Simulation summary

We ran r2SCAN on an O atom (bonded to 3 In at 2.04 to 2.10 Å) in a-In-Zn-O (cation ratio In:Zn = 5:1) (defect-free, quenched sample 2) (remark: such values missed their lab check; a learned potential made the glass; the sign means little, as η is near 1) and found that its NQCC C_Q for ¹⁷O is 4.73 MHz and its η (EFG) is 0.97.
When the band of the O-H stretch of OH bonded to three Zn (one mode per cell) at the reacting site after the step O-H* + MoO2Cl2 → O-MoO2Cl* + HCl on (0001) facet of hexagonal wurtzite ZnO hydroxylated to 5.6 bridging OH sites per nm² (1.1 nm² cell) is calculated with PBEsol (remark: the slab has an unscreened polarization field; the product may have lower forms), the ⟨d⟩ of the stretching bonds is 0.974 Å.
When wurtzite AlN with Si on 6.25% of the cation sites and compensating vacancies on 2.08% of the cation sites ((0001) film at +3% biaxial strain, one quasi-random Al44Si3N48 cell) is calculated with r2SCAN+rVV10, the mean Bader charge on Al atoms is 2.50 e, the mean Bader charge on Si atoms is 3.13 e and the mean Bader charge on N atoms is -2.48 e.
We ran RPBE//r2SCAN+rVV10 on the reaction HCl(g) → Cl(surface) + 1/2 H2(g) on Cl/Al(110) with 8.9 Cl atoms nm⁻² adsorbed on the originally clean surface (0.90 nm² cell) (remark: r2SCAN+rVV10 missed its lab check; a rebuilt layer, which a real surface needn't reach) and found that its integral reaction energy at this coverage, averaged from zero coverage is -1.11 eV.
We ran PBE0-D3(BJ)/SMD//B3LYP-D4 on the aqueous cleavage of the Ge-Si bond of Ge(OSiH3)2(SiH3)-SiH3 (a cluster model of SiGe under its native oxide) by water (3 further explicit waters, in pure water, direct path with no adduct) (remark: this method missed its lab check; the change with temperature is unreliable; ωB97M-V's barriers for Ge and SiGe are far above those from measured etch rates) and found that its log10 k (Eyring, per bond, k in s⁻¹, 80 °C, pure water) is -10.9 and its log10 k (Eyring, per bond, k in s⁻¹, 160 °C, pure water) is -8.2.
We ran r2SCAN+rVV10 on Hf(OMe)4 adsorbed on hydroxylated anatase TiO2(001), with 4.7 terminal OH per nm² (coverage 0.78 per nm², intact) (remark: the real surface's reconstruction is left out) and found that its shortest adsorbate–surface Hf–O distance is 2.12 Å, its shortest adsorbate–surface O–Ti distance is 2.02 Å, its largest-magnitude change in Hf-O bond length on adsorption (signed) is 0.250 Å and its largest-magnitude change in C-O bond length on adsorption (signed) is 0.040 Å.
When RhO(CH$_2$CHCHCH$_2$) on Rh(211) is calculated with rev-vdW-DF2 (remark: this method missed its lab check), the ΔE$_f$ [Rh(s), CH$_4$(g), H$_2$O(g), H$_2$(g) reference] is 2.68 eV.
We ran LAK on r2SCAN geometries on an O atom (bonded to 2 In and 2 Zn; 3.34 Å from the defect) at interstitial H (charge -1; as a hydroxyl; nearest metals In at 2.6 Å, Zn at 2.6 Å, In at 2.6 Å, Zn at 2.7 Å and In at 2.9 Å) in amorphous In-Zn oxide (In:Zn = 1:1) (remark: such values missed their lab check; a learned potential made the glass; it may ionize in a larger cell; metals trap two of the electrons, and in HSE06 such forms are almost never as stable as charge +1) and found that its NQCC C_Q for ¹⁷O is 0.99 MHz.
We ran rev-vdW-DF2 on the reaction Ru(cod)(CO)* → Ru(CO)* + cod* on Ru(0001) (cod: 1,5-cyclooctadiene) (remark: this method puts whole depositions too far uphill) and found that its ΔE$_r$ (each adsorbed species calculated separately) is 0.23 eV.
When loss of a C atom from CCC* to the Al/Co-terminated CoAl(110) surface, leaving C2* + C* is calculated with rev-vdW-DF2 (remark: not checked against measurements; the program warned about an electronic state), the ΔE$_r$ (each adsorbed species calculated separately) is 0.11 eV.
We ran r2SCAN+rVV10//rev-vdW-DF2 on CH$_3$CH$_2$O on CH$_2$CHCH$_2$-precovered Mo(110) (2.7 CH$_2$CHCH$_2$/nm²) (1.12 nm² cell) (remark: the same calculation in rev-vdW-DF2 missed its lab check on clean surfaces) and found that its ΔE$_f$ (vs. CH$_4$(g), H$_2$O(g), H$_2$(g)) is 0.14 eV and its change in adsorption energy relative to the clean surface (positive = weaker binding) is 0.28 eV.
When monoclinic (P21/c) HfO2 with Ce on 6.25% of the cation sites (clamped to the polar phase's (001) plane at -1% biaxial strain, in its own lowest orientation, one quasi-random Hf30Ce2O64 cell) is calculated with r2SCAN+rVV10, the angle between the a and c axes of the monoclinic cell (β) is 98.2 degrees, the cell volume divided by the number of cation sites is 34.15 Å³ and the σ$_∥$ (mean in-plane stress, tensile positive) is -5.3 GPa.